ZnSiN₂ (zinc silicon nitride) (P3m1); DFT-PBE; E_form: -0.65 eV per atom
YSc₂AlN₄ (P4mm); DFT-PBE; E_form: -1.50 eV per atom
Cu₂V₃S₆Te (P6̄2m); rSCAN (remark: doubtful: it includes the strain energy of another functional's geometry); E_form: -0.79 eV per atom
HfMoNb₂N₄ (Pmm2); PET-MAD-S 1.6 (machine-learned potential); E_form: -1.26 eV per atom